First-principles data

Mg4TiO5 (space group I4/mmm), (110) surface
functional: r²SCAN
surface energy σ: 1.08 J/m2